PBEsol run on triclinic Ir₂WMoO₈ in P1̄ finished: formation energy = -1.42 eV per atom
PW91 run on TiSiC2 in R3m (remark: doubtful: it includes the strain energy of another functional's geometry) finished: formation energy = -0.13 eV per atom
r²SCAN run on β-antimony dioxide in C2/c finished: formation energy = -1.57 eV per atom [expt.: Sb2O4 (cervantite, Pna21): formation enthalpy -907.5 kJ/mol (298.15 K)]
PET-OMAD-S+D3(BJ) (machine-learned potential) run on monoclinic Pb₄Cs₄BrCl₁₁ in Pm finished: formation energy = -1.63 eV per atom
MACE-MPA-0 (machine-learned potential) run on tetragonal Cd₄YSbSO₃ in P4mm finished: formation energy = -1.10 eV per atom
PBEsol run on rock-salt ScN in Fm-3m (remark: doubtful: it includes the strain energy of another functional's geometry) finished: formation energy = -2.08 eV per atom [expt.: formation enthalpy -75 kcal/mol (298 K)]
r2SCAN+D3(BJ) run on orthorhombic ordered ZrSi₀.₅Ge₀.₅ in Pmn2₁ finished: formation energy = -0.97 eV per atom
optB86b-vdW run on W3Cr2MoN6 in R3 (remark: doubtful: it includes the strain energy of another functional's geometry) finished: formation energy = -0.52 eV per atom
r²SCAN run on hexagonal YMg₄Ca in P6̄m2 (remark: doubtful: it includes the strain energy of another functional's geometry) finished: formation energy = -0.12 eV per atom
r²SCAN run on In2Al3Sb5 in Imm2 finished: formation energy = -0.24 eV per atom
PET-OMAD-S (machine-learned potential) run on cubic WTa₃C₄ in Pm3̄m finished: formation energy = -0.46 eV per atom
PBE run on monoclinic AlGa₄Sb₂As₃ in Cm finished: formation energy = -0.28 eV per atom
PET-MAD-S 1.6 (machine-learned potential) run on monoclinic AlGa₃PBi₂Sb in Cm finished: formation energy = -0.15 eV per atom
PBEsol run on ScInGa2O6 in R3 finished: formation energy = -2.37 eV per atom
PBE+D3(BJ) run on Bi2O3 in R-3c (remark: doubtful: it includes the strain energy of another functional's geometry) finished: formation energy = -1.27 eV per atom [expt.: Bi2O3 (monoclinic, P21/c): formation enthalpy -574 kJ/mol (298 K)]
TPSS run on rhombohedral Cu₅CoS₈ in R3̄m (remark: doubtful: it includes the strain energy of another functional's geometry) finished: formation energy = -0.06 eV per atom